At the HSE06 level, a neutral vacant Be site (Va_Be) (4-fold site) in Be4NaAs3 in R-3m (32-atom cell) (remark: doubtful: the k-mesh, or the interpolation on it, may be too coarse) shows a calculated widest DOS gap near the Fermi level E_F of 1.095 eV.

According to HSE06, the (10-10) Mo5Ta surface in P-3m1 (11.6 Å film) (remark: doubtful: it includes the strain energy of another functional's geometry) has a surface formation energy of 3.37 J m-2.

At the Stillinger-Weber (force field) level, Zn3SSe2 in I-4m2 shows a mean atomic volume of 21.9 Å^3/atom.

At the SevenNet-l3i5 (machine-learned potential) level, Cd substituting for Mn in BaMnNiP2 in I-4m2 (1 in 5) shows a substitution energy of 1.42 eV.

According to r2SCAN, AlGaBAs3 in Pm has a heat of formation of -0.25 eV/atom.

At the MACE-MPA-0 (machine-learned potential) level, a neutral vacant Y site (Va_Y) in Al2YLaO6 in Imm2 (40-atom cell, from the pure elements) shows a formation enthalpy of 11.16 eV.

According to r2SCAN, In substituting for Ni in perovskite KNiF3 in Pm-3m (1 in 6) (remark: doubtful: the moment doesn't fit the electron count, so bands are partly filled on this k-mesh) has a net magnetic moment of the simulation cell (spin only) of 1.233 μB and a maximum local spin moment of 1.672 μB.

At the PET-MAD-S 1.6 (machine-learned potential) level, a neutral Nb vacancy in Nb6AlGa in Pm-3 (32-atom cell, from the pure elements) shows a formation enthalpy of 2.34 eV.

At the HSE06 level, a neutral vacant Se site (Va_Se) (site 2 of 3) in ordered PbSe0.75Te0.25 in C2/m (32-atom cell) shows an average outward breathing displacement of the defect's nearest neighbours of -0.061 Å and a maximum atomic displacement in the host lattice of 0.403 Å.

At the PBEsol level, the (110) Al2MnTi surface in P4/mmm (5.9 Å film) shows a magnetization M of 0.52 μB/atom.

According to SevenNet-l3i5 (machine-learned potential), the (10-11) Ca4Se3 surface in R-3m (7.1 Å film) has a surface formation energy of 0.70 J m-2.

At the PBEsol level, IrNaRb2Br6 in C2/m shows a cell parameter a of 12.70 Å, a b of 7.331 Å, a c lattice constant of 7.044 Å, a volumetric mass density of 4.385 g/cm^3, a mean distance to the closest neighbouring atom of 2.730 Å and an average distance from Rb to its 9 nearest neighbors of 3.604 Å.

According to HSE06, a Ge atom occupying a Fe lattice site (Ge_Fe) in cubic perovskite FeSrO3 (25% Ge) has a DOS near E_F (about ±0.4 eV) of 0.085 states/eV per atom, a spin polarisation in the vicinity of the Fermi level of 90.32 %, a net magnetic moment of the simulation cell (spin only) of 12 μB and a maximum local spin moment of 3.644 μB.

At the r2SCAN level, a neutral C interstitial defect (C_i) in Bi5Ba8Te in I-4 (28-atom cell) (remark: doubtful: the average over energy may be far from the value at the Fermi level itself, and can even change the other way) shows a DOS near E_F (about ±0.4 eV) of 0.369 states/eV per atom.

According to r2SCAN, RuKS3 in R-3m has a cell parameter a of 6.338 Å, a c lattice constant of 19.76 Å, a volumetric mass density of 3.425 g/cm^3, a mean distance to the closest neighbouring atom of 2.515 Å and an average distance from Ru to its 6 nearest neighbors of 2.328 Å.

According to r2SCAN+D3(BJ), Zr3S4Se2 in P-3m1 has a cell parameter a of 3.708 Å and a c lattice constant of 17.88 Å.

At the HSE06 level, Tl2ZnMgCs2F8 in Amm2 shows an enthalpy of mixing ΔH_mix from the I4mm end members CsMgTlF4 and CsZnTlF4 of 0.538 meV atom⁻¹.

According to r2SCAN, diamond-cubic Ge in Fd-3m has an isotropic aggregate V_P of 5.254 km/s, a polycrystalline shear wave velocity of 3.235 km/s and a Debye temperature from elastic wave velocities of 374.4 K. In the lab, it shows a longitudinal speed of sound of 5.32 km/s, a transverse speed of sound of 3.207 km/s (cubic, 0 K) and a Debye temperature of 366 K (calorimetric, low-temperature limit).

According to r2SCAN, a Co atom occupying a vanadium lattice site (Co_V) (site 1 of 3) in V3TiO6 in R3m (1 in 9) (remark: doubtful: the cells may be in different spin or electronic states, so their differences needn't come from the stated change) has a DOS near E_F (about ±0.4 eV) of 0.273 states/eV per atom.

At the r2SCAN level, Sn2PtFeNb2 in I-42d shows a heat of formation of -0.37 eV/atom.

According to r2SCAN, Y3Ir2In4 in P-6 has a DOS near E_F (about ±0.4 eV) of 0.534 states/eV per atom.

According to r2SCAN, the (001) TlRb2Br3 surface in Immm (14.3 Å film) has a surface formation energy of 0.21 J m-2.

At the mBEEF level, VAg2BaS4 in I222 shows a magnetization M of 0.13 μB/atom.

According to LDA, the (110) MoGeSi surface in P4/mmm (4.6 Å film) has a work function of 4.53 eV.